Simulation summary

formula	space group	case	theory	remark	result
MgLi4O3	P2/c	-	HSE06 hybrid DFT	-	V/N 9.2 Å^3/atom
W6GdLa3O23F	P1	-	r2SCAN meta-GGA	-	incompressibility 59 GPa
Ni2Li3	R-3m	-	r2SCAN meta-GGA	the magnetic order is undecided	net magnetic moment μ 0.11 Bohr magnetons per atom
V2Ge2C	P63/mmc	-	r2SCAN meta-GGA	-	incompressibility 165 GPa
(100) Ti2HfO surface	Cmmm	-	r2SCAN meta-GGA	-	E_surf 2.01 J/m^2
(111) Gd3K3O5NH surface	C2/m	-	r2SCAN meta-GGA	-	E_surf 0.59 J/m^2
alpha-Mg2P2O7	P21/c	-	r2SCAN meta-GGA	-	ε_elec from r2SCAN 2.59
(0001) Ti6Hf3AgS18 surface	P-3m1	-	r2SCAN meta-GGA	-	electron work function 5.09 eV
(111) GaZn2Ni20B6 surface	Fm-3m	-	RPBE	-	E_ads(H) from RPBE -0.51 eV; RPBE adsorption energy of OH -0.31 eV; ΔE_H* − ΔE_OH* from RPBE -0.19 eV
GaMg2PN4	Pmn21	-	r2SCAN+rVV10	-	formation energy -1.02 eV atom⁻¹
TaCs3O4	P213	-	r2SCAN+rVV10	-	V/N 24.3 Å^3/atom
AlPrLi2O4	I-42m	H at an interstitial site	r2SCAN meta-GGA	4f moments left out	Eb of one added H atom -2.64 eV; V(host + one H atom) − V(host) 2.6 Å^3; change in total magnetic moment of the cell on adding one H atom 1 μ_B
elemental silicon (Si)	P-3m1	-	r2SCAN meta-GGA	-	net magnetic moment μ 0.00 Bohr magnetons per atom
(111) Co2W3SiC surface	Fd-3m	slab: large	learned potential, on a structure that it relaxed and DFT didn't	-	ΔE_N* (MLFF energy and relaxation, not DFT-relaxed) -1.93 eV; ΔE_O* (MLFF energy and relaxation, not DFT-relaxed) -1.71 eV; E_ads(N) − E_ads(O) from an MLIP (MLIP-relaxed structure, no DFT relaxation) -0.22 eV
praseodymium dititanate (Pr2Ti2O7)	Fd-3m	-	HSE06 hybrid DFT	4f moments left out	net magnetic moment μ 0.00 Bohr magnetons per atom
Bi2PbSr	P4/mmm	-	r2SCAN+rVV10	-	formation energy -0.51 eV atom⁻¹
CdPmSrF7	P-1	-	r2SCAN+rVV10	-	formation energy -3.84 eV atom⁻¹
Fe7Bi7LuLaB16O48	P-1	-	a learned potential, on a structure that the potential relaxed and DFT didn't	-	volume after relaxation with a machine-learning interatomic potential instead of DFT 10.87 Å^3/atom; E_f (MLIP energy and geometry, not DFT-relaxed) -2.250 eV atom⁻¹; ΔE_MLIP vs. competing phases (MLIP-relaxed, not DFT-relaxed) 46 meV per atom
monoclinic InGaO3	C2/m	-	r2SCAN, with faces that a learned potential relaxed and DFT didn't	-	5 nm particle formation energy from slabs optimized with a machine learning potential rather than DFT -1.846 eV atom⁻¹
Zr10Lu9N20	R-3m	-	r2SCAN meta-GGA	-	ρ 9.31 g/cc; cohesive energy 6.85 eV atom⁻¹; DOS(EF) 0.246 per eV per atom
Co23BeO24	P1	-	HSE06 hybrid DFT	the magnetic order is undecided	net magnetic moment μ 0.06 Bohr magnetons per atom
CaLaNiTaO6	P21	-	r2SCAN+U	-	formation energy -3.12 eV atom⁻¹
IrCa3Cs	P21/c	-	r2SCAN meta-GGA	-	V/N 46.9 Å^3/atom
(110) Cr2GeO6 surface	Pnma	-	r2SCAN meta-GGA	-	E_surf 0.72 J/m^2
K2La2S3	R-3m	-	r2SCAN+rVV10	-	V/N 32.6 Å^3/atom
BeSiN2	Pmc21	-	GW (G0W0@r2SCAN)	-	calculated energy band gap 7.25 eV
ScLaCCl2	P21/m	-	r2SCAN meta-GGA	-	formation energy -1.68 eV atom⁻¹
PdAl2Se3	Cc	-	DD-r2SCANH with spin-orbit coupling	-	calculated energy band gap 1.50 eV
V2LaSrO6	Fm-3m	-	r2SCAN meta-GGA	-	largest atomic magnetic moment 1.06 μ_B; saturation magnetic polarisation Js 0.00 T; unsigned degree of spin polarisation at EF 0.00 %; min(E_non-FM) − EFM -54 meV per magnetic atom
IrN3F3	P212121	-	r2SCAN+rVV10	-	net magnetic moment μ 0.00 Bohr magnetons per atom
Au3Sc3Sb4	I-43d	-	r2SCAN meta-GGA	-	net magnetic moment μ 0.00 Bohr magnetons per atom
Mg4Sr3Si4	I4/mmm	-	r2SCAN meta-GGA	-	calculated energy band gap 0.00 eV